Compound	Method	Remark	Result
InGaAs (In content 50%)/InAlAs (In content 43.75%) on In0.9375Ga0.0625P(001)	HSE06 + spin-orbit coupling	-	conduction-band edge of In0.4375Al0.5625As above that of In0.5Ga0.5As 0.577 eV; valence-band edge of In0.5Ga0.5As above that of In0.4375Al0.5625As 0.313 eV; computed band gap Eg of In0.5Ga0.5As 0.687 eV; computed band gap Eg of In0.4375Al0.5625As 1.58 eV
LaScO3/KTa0.5Sb0.5O3 on GdScO3(001)	a dielectric-dependent hybrid + spin-orbit coupling	this method failed a lab check: barrier for electrons	conduction-band edge of KTa0.5Sb0.5O3 above that of LaScO3 -1.64 eV
β-Al0.75Ga1.25O3/β-Al0.25In0.25Ga1.5O3 on β-Ga2O3(001)	a dielectric-dependent hybrid + spin-orbit coupling	-	conduction-band edge of β-Al0.25In0.25Ga1.5O3 above that of β-Al0.75Ga1.25O3 -0.641 eV; computed band gap Eg of β-Al0.75Ga1.25O3 5.71 eV; computed band gap Eg of β-Al0.25In0.25Ga1.5O3 5.04 eV
InAlSb (In content 12.5%)/InAlAs (In content 37.5%) on AlAs0.3125Sb0.6875(001)	HSE06 + spin-orbit coupling	-	conduction-band edge of In0.375Al0.625As above that of In0.125Al0.875Sb -0.455 eV; valence-band edge of In0.125Al0.875Sb above that of In0.375Al0.625As 0.610 eV; computed band gap Eg of In0.125Al0.875Sb 1.19 eV; computed band gap Eg of In0.375Al0.625As 1.35 eV
In0.6875Ga0.3125As/In0.4375Al0.1875Ga0.375As0.875P0.125 on InP(001)	HSE06 + spin-orbit coupling	-	conduction-band edge of In0.4375Al0.1875Ga0.375As0.875P0.125 above that of In0.6875Ga0.3125As 0.373 eV; valence-band edge of In0.6875Ga0.3125As above that of In0.4375Al0.1875Ga0.375As0.875P0.125 0.162 eV; computed band gap Eg of In0.6875Ga0.3125As 0.477 eV; computed band gap Eg of In0.4375Al0.1875Ga0.375As0.875P0.125 1.01 eV
InGaAs (In content 18.75%)/In0.375Ga0.625As0.875P0.125 on GaAs(001)	HSE06 + spin-orbit coupling	-	conduction-band edge of In0.375Ga0.625As0.875P0.125 above that of In0.1875Ga0.8125As -0.0674 eV; valence-band edge of In0.1875Ga0.8125As above that of In0.375Ga0.625As0.875P0.125 -0.0115 eV; computed band gap Eg of In0.1875Ga0.8125As 1.03 eV; computed band gap Eg of In0.375Ga0.625As0.875P0.125 0.956 eV
β-Al0.25In0.25Ga1.5O3/β-Al0.75In0.5Ga0.75O3 on β-Al0.75In0.5Ga0.75O3(−201)	a dielectric-dependent hybrid + spin-orbit coupling	-	conduction-band edge of β-Al0.75In0.5Ga0.75O3 above that of β-Al0.25In0.25Ga1.5O3 0.193 eV; computed band gap Eg of β-Al0.25In0.25Ga1.5O3 4.87 eV; computed band gap Eg of β-Al0.75In0.5Ga0.75O3 4.96 eV
Al0.375Ga0.625As0.0625Sb0.9375/InAs0.6875Sb0.3125 on InAs0.6875Sb0.3125(001)	HSE06 + spin-orbit coupling	a layer has next to no gap	conduction-band edge of InAs0.6875Sb0.3125 above that of Al0.375Ga0.625As0.0625Sb0.9375 -0.953 eV; valence-band edge of Al0.375Ga0.625As0.0625Sb0.9375 above that of InAs0.6875Sb0.3125 0.190 eV; computed band gap Eg of Al0.375Ga0.625As0.0625Sb0.9375 0.767 eV
Mg0.125Zn0.875O/Mg0.25Cd0.125Zn0.625O on GaN(0001)	HSE06 + spin-orbit coupling	-	conduction-band edge of Mg0.25Cd0.125Zn0.625O above that of Mg0.125Zn0.875O -0.191 eV; computed band gap Eg of Mg0.125Zn0.875O 2.73 eV; computed band gap Eg of Mg0.25Cd0.125Zn0.625O 2.66 eV
Al0.4375Ga0.5625P0.6875Sb0.3125/GaAsP (P content 6.25%) on GaAs(001)	HSE06 + spin-orbit coupling	-	conduction-band edge of GaAs0.9375P0.0625 above that of Al0.4375Ga0.5625P0.6875Sb0.3125 -0.180 eV; valence-band edge of Al0.4375Ga0.5625P0.6875Sb0.3125 above that of GaAs0.9375P0.0625 0.0249 eV; computed band gap Eg of Al0.4375Ga0.5625P0.6875Sb0.3125 1.51 eV; computed band gap Eg of GaAs0.9375P0.0625 1.35 eV
SrSnO3/Sr0.5Pb0.5SnO3 on SrSnO3(001)	a dielectric-dependent hybrid + spin-orbit coupling	this method failed a lab check: barrier for electrons	conduction-band edge of Sr0.5Pb0.5SnO3 above that of SrSnO3 0.108 eV
AlGaSb (Al content 18.75%)/InAsSb (Sb content 18.75%) on InAs(110)	HSE06 + spin-orbit coupling	-	conduction-band edge of InAs0.8125Sb0.1875 above that of Al0.1875Ga0.8125Sb -1.00 eV; valence-band edge of Al0.1875Ga0.8125Sb above that of InAs0.8125Sb0.1875 0.310 eV; computed band gap Eg of Al0.1875Ga0.8125Sb 0.826 eV; computed band gap Eg of InAs0.8125Sb0.1875 0.136 eV